DFT results

crystal & case & theory & remark & energy of the pre-reaction complex relative to the gas-phase molecule and the bare glass [eV] \\
\hline
amorphous Hf2Si2O5N2 & reaction Hf-N + NH3 → Hf-NH2 + H-N of one molecule with one Hf-N bond, at one 2.06 Å bond picked for a low transition state, with the attacked Hf bonded to 3 O and 2 N, and the leaving N to 4 Hf at angles of 94°, 103° and 136° to the bond & r²SCAN on r²SCAN+rVV10 geometries & not checked against measurements; a learned potential made the glass; the search is unsure in glasses with a metal & -1.14 \\